Calculated properties

HSE12s run on monoclinic Pd6Au5Ag in #10 finished: calculated band gap = 0.00 eV
mBEEF run on tetragonal Cs2AgAuCl2Br4 in #139, (100)-oriented surface, 15.1 Å film finished: CBM depth below vacuum = 5.21 eV
r²SCAN run on orthorhombic ordered CdS0.6Se0.2Te0.2 in #44 (remark: doubtful) finished: hole effective mass (harmonic mean over directions) = 0.610 m0
HSE06 run on tetragonal Pd5Zn4Al in #123, (101)-oriented surface, 9.0 Å film finished: work function Φ = 4.11 eV
HSE06 run on monoclinic Li5RuO4 in #12 finished: highest spin moment of any atom = 2.353 μ_B
PBEsol run on orthorhombic Fe3PtNi12 in #47, neutral Fe_Ni center (site 4 of 5), 32-atom cell finished: average outward displacement of the defect's nearest neighbors = 0.003 Å, largest displacement magnitude among host-lattice atoms = 0.012 Å
rev-vdW-DF2 run on orthorhombic ordered Ga0.2Al0.8As0.2Sb0.8 in #44, (100)-oriented surface, 8.6 Å film finished: CBM depth below vacuum = 4.23 eV
PBEsol run on Mn2GaGe in I4mm, (110) surface, 5.7 Å film (remark: doubtful) finished: work function Φ = 4.71 eV